[r²SCAN+U+rVV10] copper germanate (CuGeO₃) (space group #10): formation energy = -1.41 eV atom⁻¹
[r2SCAN] Ba₅O₄ (space group #87): net spin moment = 0.00 μB/atom
[r²SCAN+rVV10] Ca₂Sc₂O₅ (space group #164), (101̄6) slab (remark: perhaps lowered by a distortion): specific surface energy = 1.08 J/m2
[r2SCAN] MgTa₅N₆ (space group #194), (101̄2) slab (remark: perhaps lowered by a distortion): specific surface energy = 2.61 J/m2
[PBEsol] CaY₄Sb₄Te (space group #139), hydrogen at an interstitial site (Hᵢ): H–host binding energy for a single guest atom = -0.64 eV, relaxation volume of one H interstitial = 0.7 Å³, change in total magnetization of the cell upon insertion of one H atom = 0.00 μB
[HSE06] CsH2S3 (space group P1): computed VBM–CBM gap = 3.20 eV
[r²SCAN+rVV10] NaY₂TiO₅Cl (space group #129): average volume per atom = 13.9 Å³ per atom
[r2SCAN] RbTa₈C₄Se₈ (space group #160): shear modulus G = 25 GPa, E = 63 GPa